* Sc2CSb in P6_3/mmc: HSE06 DOS near E_F (about ±0.2 eV) 0.236 states/eV per atom, modulus of rigidity (Hill average) 60.34 GPa, VRH-averaged elastic modulus E 152.7 GPa, C11 189.5 GPa, C12 73.64 GPa, C13 62.74 GPa
* Ru5Al3 in P-6m2: PET-OMAD-S (machine-learned potential) lowest optical phonon frequency at Γ (imaginary shown as negative) 53.87 cm⁻¹
* Sn2TeSe4S2 in C2: LDA highest Gamma-point phonon wavenumber of the calculated cell 285.1 cm⁻¹
* InGaAlAs3 in Cc: MACE-MPA-0 (machine-learned potential) θ_D from elastic constants 268.5 K
* MoMnFeAl in P4mm: HSEsol DOS near E_F (about ±0.2 eV) 0.199 states/eV per atom, average v_F 3.991 10⁵ m/s, modulus of rigidity (Hill average) 163.7 GPa, VRH-averaged elastic modulus E 403.1 GPa, C11 500.6 GPa, C12 143.8 GPa
* K2PbF2Cl2 in I4/mmm: r2SCAN (remark: without LO-TO splitting) highest optical phonon frequency at Γ 209 cm⁻¹
* MgHg4S3Te2 in R3m: MACE-MPA-0 (machine-learned potential) C44 11.30 GPa, Poisson's ratio from the Hill-averaged bulk and shear moduli 0.346, longitudinal wave velocity of the polycrystalline aggregate 3.037 km s⁻¹, polycrystalline shear wave velocity 1.475 km s⁻¹, θ_D from elastic constants 157.8 K
* Sc3ZnC in P6_3/m: LDA theoretical energy band gap 0.00 eV
* FePdPt2 in P4/mmm, +0.75% uniaxial strain along [110]: PBEsol+DMFT highest long-lived on-site d-electron moment in the paramagnetic (PM) phase 2.934 Bohr magnetons, max. instantaneous d moment 3.065 Bohr magnetons
* GaAl2B2As5 in Imm2: r2SCAN enthalpy of formation -0.21 eV per atom
* LiScTe2 in R-3m: PBEsol enthalpy of formation -1.19 eV per atom
* RhPtIrAl3 in P4mm: PET-OMAD-S (machine-learned potential) C44 102.8 GPa, Poisson's ratio from the Hill-averaged bulk and shear moduli 0.334, longitudinal wave velocity of the polycrystalline aggregate 5.076 km s⁻¹, polycrystalline shear wave velocity 2.537 km s⁻¹, θ_D from elastic constants 354.8 K
* SrPbTi2O6 in Pmm2: PBEsol (remark: without LO-TO splitting) highest optical phonon frequency at Γ 718 cm⁻¹
* AgIn2 in Fm-3m: HSE06 enthalpy of formation -0.04 eV per atom
* Ag2SiO3 in P21/c: PBEsol lowest optical phonon frequency at Γ (imaginary shown as negative) 33.16 cm⁻¹
* Hf2Mn3Ga in R-3m: PET-OMat-S (machine-learned potential) lowest optical phonon frequency at Γ (imaginary shown as negative) 120.0 cm⁻¹
* TaNbRu in I4mm: PBEsol+DMFT highest long-lived on-site d-electron moment in the paramagnetic (PM) phase 0.142 Bohr magnetons, max. instantaneous d moment 1.724 Bohr magnetons, quasiparticle mass renormalization 1.137
* CuAgGaBO4 in I-4: SevenNet-0 (machine-learned potential) mean atomic volume 10.8 Å³ per atom
* Sc4Zr3TiIn4 in C2/m: PBEsol DOS near E_F (about ±0.4 eV) 1.140 states/eV per atom, spin polarization near the Fermi level 5.21 %, modulus of rigidity (Hill average) 45.57 GPa, VRH-averaged elastic modulus E 116.6 GPa, highest Gamma-point phonon wavenumber of the calculated cell 239.5 cm⁻¹, max. atomic spin moment m_s 1.169 Bohr magnetons
* Pb3O4 in Pbam, +0.75% biaxial strain in the (100) plane: LDA strain energy 0.749 meV atom⁻¹, mean biaxial stress (tension positive) 1.179 GPa
* Mg2SeTe in P4/mmm: r2SCAN conduction-band effective mass 0.26 m_e
* Na2MgGeSe4 in I-4, at 1 GPa: r2SCAN mean atomic volume 26.1 Å³ per atom
* ditantalum silicide in I4/mcm, +3% biaxial strain parallel to (001): r2SCAN a-axis lattice constant 6.356 Å, unit-cell edge length c 4.940 Å, D_calc 12.98 g/cm3, mean nearest-neighbor separation 2.609 Å, shortest Ta–neighbor distance in the first coordination shell 2.678 Å, longest Ta–neighbour distance in the first coordination sphere 3.360 Å; vs experiment: unstrained Ta2Si (I4/mcm): density = 13.54 g/cm³ (X-ray); unstrained Ta2Si (tetragonal, I4/mcm): a = 6.157 Å
* HfSnO4 in Cmmm, at 9 GPa: PBEsol (remark: without LO-TO splitting) highest optical phonon frequency at Γ 811 cm⁻¹